First-principles data

crystal, space group, case, theory, remark, result, observed
Cu4Sn, I4/m, +0.8% biaxial strain in the (001) plane, HSE, -, V/N 14.0 Å³/atom, -
Cu2InSb2, P-3m1, -, r²SCAN, -, V/N 22.2 Å³/atom, -
Ca4GeAs, P4/mmm, -, r²SCAN, -, V/N 29.4 Å³/atom, -
Sr2ScNbO6, R-3, same cell size and shape as Sr2ScBiO6, r²SCAN+D3(BJ)-ATM, -, calculated bandgap energy 3.39 eV, -
ZrTiSn2C4, P3m1, -, optB86b-vdW, doubtful: it includes the strain energy of another functional's geometry, formation enthalpy 0.30 eV atom⁻¹, -
zinc-blende ZnS, F-43m, +0.8% biaxial strain in the (110) plane, GW (G₀W₀@r²SCAN), -, calculated bandgap energy 3.50 eV, "unstrained ZnS (zincblende, F-43m): band gap 3.66 eV (300 K, direct)"
Ti4N3, I4/mmm, -, GGA-PBEsol, -, frequency of the lowest Γ-point optical mode (negative values denote imaginary frequencies) 232.4 1/cm; phonon-limited basal-plane resistivity at 300 K 28.40 μΩ cm; ρ_ph(300 K) along c 38.58 μΩ cm; EPC constant λ 0.442; average distance an electron travels between collisions at 300 K 4.785 nm, -
VRh, P2/m, "biaxially strained by +2% in the (001) plane, cell otherwise fixed", HSE, -, frequency of the lowest Γ-point optical mode (negative values denote imaginary frequencies) 108.6 1/cm, -
ordered Hg0.5Zn0.5Se, P-4m2, -, PET-MAD-S 1.6+D3(BJ) (machine-learned potential), -, V/N 25.6 Å³/atom, -
Al3PAs2, I-4m2, -0.8% (110) biaxial strain, r²SCAN, -, "frequency of the lowest Γ-point optical mode (negative values denote imaginary frequencies) 99.66 1/cm; lattice thermal conductivity at 300 K, averaged over x, y and z 57.73 W/m-K; κ_ph(300 K) perpendicular to the c axis 64.26 W/m-K; average κ_L at 300 K (isotopically pure) 57.73 W/m-K", -
Ir5Cu, P4/mmm, -, GGA-PBEsol, -, K_0 329 GPa, -
HfTe, P-6m2, pressure: 4 GPa, LDA, -, V/N 21.5 Å³/atom, -
ordered Ba0.25Sr0.75O, Pm-3m, -2% (001) biaxial strain, HSE, -, calculated bandgap energy 3.70 eV, -
silver thiophosphate, P-43m, -, PET-OMAD-S (machine-learned potential), without LO-TO splitting, ω_max(Γ) 471 1/cm, -
RbNaAu4P2, I-4, -, r²SCAN, -, formation enthalpy -0.34 eV atom⁻¹, -
Sr2Au, I4/mcm, -, OFR2, -, D(E) averaged from about 0.2 eV below to about 0.2 eV above E_F 0.821 states/eV per atom, -
Zr3HfCN3, Amm2, -, GGA-PBEsol, -, frequency of the lowest Γ-point optical mode (negative values denote imaginary frequencies) 131.9 1/cm; EPC constant λ 0.515; average distance an electron travels between collisions at 300 K 7.624 nm, -
InGa3As2Sb2, R3m, -1.5% (11-20) biaxial strain, HSE, -, elastic strain energy 5.152 meV/atom; direction-averaged in-plane stress σ_ip (positive for tension) -1.938 GPa, -
strontium peroxide, Cmcm, +2.25% uniaxial deformation along [001], GW (G₀W₀@HSE06), -, calculated smallest direct gap 6.273 eV, -
BaHfAs2O8, C2/m, -, HSE, -, V/N 16.2 Å³/atom, -
Fe5SiAs, P4/mmm, -2% biaxial strain in the (001) plane, GGA-PBEsol, -, perpendicular strain ε_⊥ along the (001) normal 3.958 %, -
LaPd2, Fd-3m, -, SevenNet-0 (machine-learned potential), -, V/N 20.1 Å³/atom, -
V2MoRu, P4/mmm, -, vdW-DF2, -, frequency of the lowest Γ-point optical mode (negative values denote imaginary frequencies) 118.9 1/cm, -
InGa3P2As2, P3m1, at 2 GPa, r²SCAN, without LO-TO splitting, ω_max(Γ) 381 1/cm, -